First-principles data

Q: What does PET-OMAD-S (machine-learned potential) give for Mo<sub>2</sub>NbRu (#44)?
A: The E<sub>form</sub> is 0.00 eV/atom.